First-principles data

Formula, Symmetry, System, Method, Remark, Work function [eV]
CaCO, I4mm, "(100) surface, 7.2 Å film", PBE+D3, -, 2.8
MoSn2S6, "R-3, no. 148", "two-dimensional crystal, thickness of 2 layers", HSE06 hybrid DFT, "doubtful: the cells may differ in a second way, such as a distortion that only some of them made, so their differences needn't come from the stated change", 6.4
CoNi2Si6(001) slab, "Immm, no. 71", 11.3 Å thin film, RPBE, -, 4.6
CrB-type calcium monosilicide(001) slab, -, 7.7 Å thin film, PBE+D3(BJ), -, 3.3